DFT results

(0001)-oriented wurtzite AlN between shorted (001)-oriented platinum electrodes, 8 cation planes in the film, lattice mismatch taken up by straining the fcc platinum, sharp-interface monodomain model; RPBE on r²SCAN+rVV10 geometries (remark: not checked against measurements); out-of-plane electric field in the film (negative if it opposes the polarization): 0.9 MV/cm
product complex of the gas-phase reaction SiCl(CH3)3 + Si(OH)3(Si(OH)3) → Si(CH3)3(Si(OH)3) + SiCl(OH)3, singlet; second reactant: a molecular model of an oxygen vacancy, which is an Si-Si bond; surface modeled: silica; ωB97X-D3(BJ); Si-Cl distance (bond that the reaction forms): 2.06 Å; Si-Cl Mayer bond order (bond that the reaction forms): 1.10